First-principles data

- NbTiPt6 (space group P4/mmm), on the lattice of NbCrPt6: PBEsol density of states within about 0.2 eV of the Fermi level 1.090 states/eV per atom
- monoclinic MoTiTe4 (space group P2/m), on the lattice of HfTiTe4: GAM density of states within about 0.2 eV of the Fermi level 0.446 states/eV per atom, spin polarisation near the Fermi level 43.57 %, largest spin moment on one atom 1.993 μB
- orthorhombic PtNO2F6 (space group Cmmm), at 8 GPa: TM density of states within about 0.2 eV of the Fermi level 0.545 states/eV per atom, spin polarisation near the Fermi level -74.56 %, largest spin moment on one atom 0.450 μB
- orthorhombic VCrB2 (space group Amm2): BLYP density of states within about 0.2 eV of the Fermi level 0.561 states/eV per atom, mean Fermi velocity 3.455 10⁵ m/s
- cubic WMn4Al (space group F-43m): HSE03 density of states within about 0.2 eV of the Fermi level 0.450 states/eV per atom, spin polarisation near the Fermi level -57.76 %
- tetragonal Ta5Pd2 (space group I4/mmm), +3.6% uniaxial strain along [100]: r²SCAN density of states within about 0.2 eV of the Fermi level 0.839 states/eV per atom, uniaxial stress, positive in tension 4.450 GPa
- rhombohedral Co2Sb3 (space group R-3c), on the lattice of Mo2Sb3: OFR2 density of states within about 0.2 eV of the Fermi level 0.849 states/eV per atom
- orthorhombic Ti2Cu3 (space group Cmcm): r²SCAN density of states within about 0.2 eV of the Fermi level 0.519 states/eV per atom, spin polarisation near the Fermi level 17.43 %, largest spin moment on one atom 0.577 μB
- monoclinic Rh6Pt (space group C2/m): r²SCAN density of states within about 0.2 eV of the Fermi level 1.347 states/eV per atom, shear modulus (Hill average) 153.6 GPa, Young's modulus (Hill average) 389.8 GPa, Poisson's ratio (Hill average) 0.269, longitudinal speed of sound in a polycrystal 5.929 km/s, transverse speed of sound in a polycrystal 3.333 km/s
- ZrTiNbSb (space group I4/mmm): r²SCAN density of states within about 0.2 eV of the Fermi level 0.645 states/eV per atom
- In2CoNiSb2 (space group R3m): BEEF-vdW density of states within about 0.2 eV of the Fermi level 0.435 states/eV per atom
- trigonal CV2 (space group P-3m1), -1.2% uniaxial strain along [0001]: r²SCAN density of states within about 0.2 eV of the Fermi level 0.426 states/eV per atom, mean Fermi velocity 2.399 10⁵ m/s, energy relative to the unstrained cell 2.210 meV/atom, uniaxial stress, positive in tension -5.569 GPa
- rhombohedral GeIn2Te4 (space group R-3m): r2SCAN+rVV10 density of states within about 0.2 eV of the Fermi level 0.195 states/eV per atom
- hexagonal nickel disulfide (NiS2) (space group P63mc), -1.2% uniaxial strain along [11-20]: HSE06+D3(BJ) density of states within about 0.2 eV of the Fermi level 0.201 states/eV per atom
- tetragonal PdCuSn4 (space group P4/mmm), +0.75% uniaxial strain along [001]: r2SCAN+SOC density of states within about 0.2 eV of the Fermi level 0.319 states/eV per atom, energy relative to the unstrained cell 0.155 meV/atom, uniaxial stress, positive in tension 0.483 GPa
- Li2LaSi2 (space group P4/mmm): HSE12s density of states within about 0.2 eV of the Fermi level 0.429 states/eV per atom